Simulation summary

(111) face of TiN with NH filling all positions of the missing next nitrogen layer, surface N atom (bonded to 3 Ti, and to In of the adsorbate; level with the adsorbate-free surface's top heavy atom) beside the adsorbed product of the step N-H* + InMe3 → N-InMe2* + CH4, θ = 1.08 nm⁻² by r²SCAN ΔSCF on r²SCAN+rVV10 geometries (remark: its lab check passed, but had no case like this; an idealized termination; the product may have lower forms) => core-level N 1s binding energy (from the Fermi level, calibrated to one measured line) 396.03 eV, core-level N 1s binding-energy shift (relative to the substrate's own line) -1.19 eV, initial-state part of the N 1s shift (relative to the substrate's own line) -1.17 eV, final-state (screening) part of the N 1s shift (relative to the substrate's own line) -0.02 eV
(-111)-oriented monoclinic HfO2 after surface hydroxylation (2.3 × 10¹⁴ terminal and 2.3 × 10¹⁴ bridging OH groups/cm²), N atom (in C6H17HfN3; bonded to 2 C and Hf, and to Hf of the surface; N-C 1.48 Å, N-Hf 2.18 Å, N-surface Hf 2.39 Å) of the adsorbed product of the step O-Hf(NMe2)3* + O → O-Hf(NMe2)2(NMeCH2)* + OH (earlier: Hf(NMe2)4 binds at O-H and loses NMe2 as HNMe2), θ = 0.76 nm⁻² by PBEsol ΔSCF on r²SCAN+rVV10 geometries (remark: its lab check passed, but had no case like this; the product may have lower forms) => core-level N 1s binding energy (from the vacuum level of the adsorbate-free surface, calibrated to one measured line) 403.36 eV